Cu₂BiSbS₄ (space group #31), scheme: MBD-FI, parts: layers / HSE06+MBD-FI (on r²SCAN+rVV10's structures) / HSE06+MBD-FI exfoliation energy 54.9 meV/Å^2